Computed values

Task: estimate the r2SCAN result for Ti5Mn4Cu (P4/mmm).
Answer: lattice constant a 2.988 Å, lattice constant c 14.92 Å, density 6.516 g/cm³ and mean distance to the nearest neighbour 2.547 Å

Task: estimate the r2SCAN result for SnGe5Se12 (C2) (+2% uniaxial strain along [100]).
Answer: lattice constant a 12.70 Å, lattice constant b 7.285 Å, lattice constant c 13.66 Å, density 4.237 g/cm³, mean distance to the nearest neighbour 2.380 Å and shortest distance from Sn to its first shell of neighbours 2.550 Å

Q: What does r²SCAN+D3(BJ) give for TiZrSe4 (No. 10) (under uniaxial strain of -1% in the [010] direction)?
A: The lattice constant a is 6.101 Å, the lattice constant b is 3.633 Å, the lattice constant c is 6.372 Å, the density is 5.349 g/cm³, the mean distance to the nearest neighbour is 2.586 Å and the shortest distance from Se to its first shell of neighbours is 2.568 Å.

Task: estimate the r2SCAN result for RuMn3V4 (No. 47).
Answer: lattice constant a 2.893 Å, lattice constant b 4.109 Å, lattice constant c 8.150 Å, density 8.050 g/cm³ and mean distance to the nearest neighbour 2.470 Å

Task: estimate the r2SCAN result for Pd7NiB4 (No. 8) (under uniaxial strain of -2.4% in the [001] direction).
Answer: lattice constant a 9.380 Å, lattice constant b 6.326 Å, lattice constant c 6.665 Å, density 9.544 g/cm³, mean distance to the nearest neighbour 2.054 Å and shortest distance from Ni to its first shell of neighbours 1.977 Å

Q: What does r²SCAN+D3(BJ) give for C10H8BrN3O2 (No. 11)?
A: The lattice constant a is 6.921 Å, the lattice constant c is 11.37 Å, the density is 1.842 g/cm³, the mean distance to the nearest neighbour is 1.202 Å and the β of the conventional cell is 106.1 °.

Q: What does HSE06 give for Ga2F3 (No. 12)?
A: The lattice constant a is 14.57 Å, the lattice constant b is 4.000 Å, the lattice constant c is 5.232 Å, the density is 4.414 g/cm³, the mean distance to the nearest neighbour is 2.044 Å and the β of the conventional cell is 104.3 °.

Q: What does r2SCAN give for CuS2O7 (No. 2) (at 9 gigapascals)?
A: The lattice constant a is 4.538 Å, the lattice constant b is 6.427 Å, the lattice constant c is 8.075 Å, the density is 3.527 g/cm³, the mean distance to the nearest neighbour is 1.496 Å and the shortest distance from O to its first shell of neighbours is 1.416 Å.

Task: estimate the r2SCAN result for Zn4RhY (No. 216).
Answer: lattice constant a 7.185 Å, density 8.117 g/cm³ and mean distance to the nearest neighbour 2.668 Å

Task: estimate the r2SCAN result for Sb4SSe5 (No. 12) ((001) plane strained biaxially by -1.2%).
Answer: lattice constant a 18.17 Å, lattice constant b 4.002 Å, lattice constant c 8.054 Å, density 5.286 g/cm³, mean distance to the nearest neighbour 2.657 Å and shortest distance from Se to its first shell of neighbours 2.565 Å

Task: estimate the r²SCAN+rVV10 result for Sn4S2OSe3Te2 (No. 6) ((001) plane strained biaxially by +2.4%).
Answer: lattice constant a 6.625 Å, lattice constant b 3.869 Å, density 5.541 g/cm³, mean distance to the nearest neighbour 2.589 Å, shortest distance from S to its first shell of neighbours 2.612 Å and longest distance from S to its first shell of neighbours 2.671 Å

Task: estimate the r2SCAN result for In2SnS (I-42d) (+1.5% biaxial strain in the (001) plane).
Answer: lattice constant a 6.328 Å, lattice constant c 12.58 Å, density 5.018 g/cm³, mean distance to the nearest neighbour 2.706 Å, shortest distance from Sn to its first shell of neighbours 2.794 Å and longest distance from Sn to its first shell of neighbours 2.794 Å

Task: estimate the PBEsol result for FeOsSrO6 (No. 162) (remark: not the ground state).
Answer: lattice constant a 5.101 Å, lattice constant c 10.52 Å, density 6.021 g/cm³ and mean distance to the nearest neighbour 1.960 Å

Q: What does r2SCAN give for Co4Mn3Ge (No. 69)?
A: The lattice constant a is 5.681 Å, the lattice constant b is 5.683 Å, the lattice constant c is 11.40 Å, the density is 8.543 g/cm³ and the mean distance to the nearest neighbour is 2.456 Å.

Q: What does r2SCAN give for Pt7Al (Fm-3m) (+1% uniaxial strain along [111])?
A: The lattice constant a is 7.847 Å, the density is 19.15 g/cm³, the mean distance to the nearest neighbour is 2.762 Å, the shortest distance from Pt to its first shell of neighbours is 2.762 Å, the longest distance from Pt to its first shell of neighbours is 2.787 Å and the mean transverse strain is -0.348 %.

Q: What does r2SCAN give for Ag3RuMg4 (No. 123)?
A: The lattice constant a is 3.227 Å, the lattice constant c is 13.17 Å, the density is 6.318 g/cm³ and the mean distance to the nearest neighbour is 2.791 Å.

Q: What does HSE06+D3 give for Bi2CdS4 (No. 166) (under uniaxial strain of +0.75% in the [1-100] direction)?
A: The lattice constant a is 3.996 Å, the lattice constant c is 37.46 Å, the density is 6.363 g/cm³, the mean distance to the nearest neighbour is 2.709 Å, the shortest distance from S to its first shell of neighbours is 2.695 Å and the longest distance from S to its first shell of neighbours is 2.973 Å.

Task: estimate the PBEsol result for InNi4Pt (No. 187).
Answer: lattice constant a 4.196 Å, lattice constant c 5.048 Å, density 11.75 g/cm³ and mean distance to the nearest neighbour 2.424 Å

Q: What does r2SCAN give for PtCdBa (No. 129) ((001) plane strained biaxially by +1.2%)?
A: The lattice constant a is 4.580 Å, the lattice constant c is 7.891 Å, the density is 8.927 g/cm³, the mean distance to the nearest neighbour is 3.039 Å, the shortest distance from Pt to its first shell of neighbours is 2.867 Å and the longest distance from Pt to its first shell of neighbours is 2.867 Å.

Task: estimate the r2SCAN result for MnMoWV (No. 131) (under uniaxial strain of +0.5% in the [001] direction).
Answer: lattice constant a 4.274 Å, lattice constant c 6.093 Å, density 11.51 g/cm³, mean distance to the nearest neighbour 2.624 Å, shortest distance from Mn to its first shell of neighbours 2.624 Å and longest distance from Mn to its first shell of neighbours 2.624 Å

Q: What does HSE06 give for TiZrK2O6 (No. 8) (under uniaxial strain of +0.8% in the [100] direction)?
A: The lattice constant a is 10.73 Å, the lattice constant b is 4.071 Å, the lattice constant c is 7.061 Å, the density is 3.874 g/cm³, the mean distance to the nearest neighbour is 1.963 Å and the shortest distance from O to its first shell of neighbours is 1.438 Å.

Q: What does r2SCAN give for SnCsSb (No. 186)?
A: The lattice constant a is 4.507 Å, the lattice constant c is 14.30 Å, the density is 4.928 g/cm³ and the mean distance to the nearest neighbour is 3.236 Å.

Task: estimate the r2SCAN result for gamma-AlTi (No. 123) (under uniaxial strain of +0.75% in the [110] direction).
Answer: lattice constant a 2.822 Å, lattice constant c 4.044 Å, density 3.859 g/cm³, mean distance to the nearest neighbour 2.822 Å, shortest distance from Ti to its first shell of neighbours 2.822 Å and longest distance from Ti to its first shell of neighbours 2.848 Å
Experiment gives AlTi (tetragonal P4/mmm) a = 2.826, c = 4.074 Å (phase in multiphase Dy-doped Ti-Al alloy, XRD Rietveld refinement). Experiment gives unstrained AlTi (γ, tetragonal, P4/mmm) a density of 3.84 g/cm³.

Task: estimate the PBEsol result for Ni3Cu4 (R3m).
Answer: lattice constant a 2.480 Å, lattice constant c 42.78 Å, density 9.404 g/cm³ and mean distance to the nearest neighbour 2.468 Å